First-principles data

When CaRhSn [P4/nmm] is calculated with v2-sregTM, the electronic density of states near the Fermi level (within about 0.2 eV) is 0.655 states/eV per atom.